First-principles data

Crystal & System & Method & ΔE$_{relax}$ (cation, neutral geometry → cation geometry) [eV] & Energy change on structural relaxation of the anion after vertical electron attachment [eV] \\
\hline
gaseous Pt(C2H4)(CO)2 & name: dicarbonyl(ethylene)platinum & ωB97M-V//ωB97X-D3(BJ) & -0.91 & -0.09 \\